Calculated properties

Task: estimate the hybrid DFT (HSE06) result for the (100) surface of LaRh2B2N in I4/mmm (3.9 Å film) (remark: doubtful: this k-mesh is coarse for a metal).
Answer: electron affinity 3.82 eV

Task: estimate the rev-vdW-DF2 result for a nanosheet of ordered W0.5Mo0.5Te2 in No. 35 (thickness of 3 layers).
Answer: electron affinity 3.79 eV

Task: estimate the DFT (r2SCAN) result for the neutral Pt_Al defect in Pt3NiCuAl3 in No. 146 (32-atom supercell) (remark: doubtful: the result may have an error that comes from the set-up or the analysis).
Answer: mean outward shift of the defect site's first shell of neighbours 0.022 Å

Task: estimate the DFT-PBEsol result for BeZnTe2 in Pmn21.
Answer: electron effective mass 0.37 electron masses

Q: What does DFT-PBEsol give for Sn3Sb2Se6 in No. 162?
A: The bulk modulus is 42 GPa.

Task: estimate the HISS result for BaAgZn2(11-20) in No. 160 (4.5 Å thin film).
Answer: calculated band gap 0.00 eV

Task: estimate the DFT (r2SCAN) result for Rh4CoGa5(110) in No. 123 (6.3 Å thin film).
Answer: density of states within about 0.2 eV of the Fermi level 0.450 states/eV per atom and spin polarisation near the Fermi level -3.84 %

Q: What does DFT-PBEsol give for Ni3In4(001) in No. 12 (14.7 Å thin film)?
A: The surface energy is 1.10 J/m².

Q: What does r2SCAN+rVV10 give for the Pb_Sc defect in BaSc2O4 in No. 141 (1 in every 8 substituted)?
A: The calculated widest gap near the Fermi level is 2.436 eV and the calculated gap between filled and empty levels is 0.000 eV.

Q: What does DFT (r2SCAN) give for ordered W0.75Mo0.25Ru3 in No. 25?
A: The lattice constant a is 4.339 Å, the lattice constant b is 5.467 Å and the lattice constant c is 9.462 Å.

Q: What does DFT-PBEsol give for Ca2NiCu in No. 160 (remark: doubtful)?
A: The mean Fermi velocity is 3.932 10⁵ m/s.

Q: What does WC give for the Ru_W defect in WO3 in No. 113 (1 in every 8 substituted)?
A: The calculated gap between filled and empty levels is 0.000 eV.

Task: estimate the DFT-PBEsol result for Ti3MoN2 in No. 12 (remark: without LO-TO splitting).
Answer: highest zone-center phonon 665 cm⁻¹

Q: What does DFT-PBEsol give for a neutral Ti-on-Zr antisite in CrTi2ZrN4 in P4/mmm (32-atom cell) (remark: doubtful)?
A: The net spin moment of the cell is 9.411 μB.

Task: estimate the DFT-PBEsol result for the neutral Sb_In defect (next to 3 As, 2 In and 1 Sb) in In3AsSb2 in No. 1 (36-atom supercell, referenced to the pure elements).
Answer: formation energy 0.25 eV

Task: estimate the hybrid DFT (HSE06) result for a thin (001)-oriented layer of ScPdIn2 (thickness ≈ 11 Å, indices referred to the ordered cell, Al substituted for the outermost In).
Answer: density of states within about 0.2 eV of the Fermi level 0.465 states/eV per atom